First-principles data

HSE06 predicts that In₄AuSb₅ (#44) has a density of states within about 0.2 eV of the Fermi level of 0.348 states/eV per atom.

r²SCAN+SOC predicts that D019 Mg₃Y (#194) has a density of states within about 0.2 eV of the Fermi level of 0.753 states/eV per atom.

LDA+SOC predicts that Zr₂AgAl (#25) (in the unit cell of Zr₂AgIn) has a density of states within about 0.2 eV of the Fermi level of 0.795 states/eV per atom and a mean Fermi velocity of 2.848 10⁵ m/s.

rev-vdW-DF2 predicts that ReB2-type ruthenium diboride (under uniaxial strain of +2% in the [0001] direction) has a density of states within about 0.2 eV of the Fermi level of 0.382 states/eV per atom and a uniaxial stress, positive in tension of 13.77 GPa.

LDA (VWN) predicts that Ag₂SbTe (#187) has a density of states within about 0.2 eV of the Fermi level of 0.508 states/eV per atom.

vdW-DF-cx gives PdNi₃Si₄ (#38) (under biaxial strain of +1% in the (100) plane) a density of states within about 0.2 eV of the Fermi level of 0.284 states/eV per atom.

LDA predicts that Zr₂RhHg (#123) has a density of states within about 0.2 eV of the Fermi level of 1.367 states/eV per atom and a mean Fermi velocity of 2.652 10⁵ m/s.

HSE06 gives MgPd₃Pt₂ (#164) (in the unit cell of MgPd₃Ag₂) a density of states within about 0.2 eV of the Fermi level of 0.571 states/eV per atom.

r2SCAN predicts that InAlPb₂ (#123) has a density of states within about 0.2 eV of the Fermi level of 0.425 states/eV per atom and a mean Fermi velocity of 10.60 10⁵ m/s.

PBEsol predicts that Pt₆InSi (#123) has a density of states within about 0.2 eV of the Fermi level of 0.499 states/eV per atom, a shear modulus (Hill average) of 68.54 GPa, a Young's modulus (Hill average) of 188.0 GPa, an elastic constant C11 of 300.5 GPa, an elastic constant C12 of 231.6 GPa and an elastic constant C13 of 198.8 GPa.

PBEsol gives Ba₂TiTaO₆ (#225) a density of states within about 0.2 eV of the Fermi level of 0.215 states/eV per atom, a shear modulus (Hill average) of 106.8 GPa, a Young's modulus (Hill average) of 267.8 GPa, an elastic constant C11 of 333.2 GPa, an elastic constant C12 of 105.3 GPa and an elastic constant C44 of 102.3 GPa.

PBEsol predicts that HgGeSb2 (R-3m) (on the lattice of InGeSb2) has a density of states within about 0.2 eV of the Fermi level of 0.521 states/eV per atom and a mean Fermi velocity of 9.799 10⁵ m/s.

r²SCAN+SOC predicts that BaNiSn2 (R-3m) (on the lattice of BaPdSn2) has a density of states within about 0.2 eV of the Fermi level of 0.404 states/eV per atom and a mean Fermi velocity of 5.314 10⁵ m/s.

r²SCAN+SOC gives TaZrCrRu (#99) a density of states within about 0.2 eV of the Fermi level of 0.545 states/eV per atom, a largest spin moment on one atom of 1.330 μB and a largest orbital moment on one atom, in size of 0.021 μB.

r²SCAN-L predicts that Cu₃Si (tricopper silicide) (#194) has a density of states within about 0.2 eV of the Fermi level of 0.275 states/eV per atom.

HSE06 predicts that HfRuRhGa (#216) (under biaxial strain of +4.5% in the (001) plane) has a density of states within about 0.2 eV of the Fermi level of 0.078 states/eV per atom, an energy relative to the unstrained cell of 72.18 meV/atom and a mean in-plane stress, positive in tension of 16.24 GPa.